Computed values

Crystal  System  Theory  Remark  Energy with the rutile-structured bulk (P42/mnm) taken as zero [meV per cation]  Energy of the parent bulk crystal relative to bulk rutile (P42/mnm) [meV per cation]
a free-standing (112) film of 6 cation layers cut from anatase (I41/amd) TiO2  in-plane lattice relaxed, with areas as cut, bare  HSE06 on r2SCAN+rVV10 geometries  not checked against measurements; these methods wrongly put other TiO2 phases below rutile  171.0  -91.7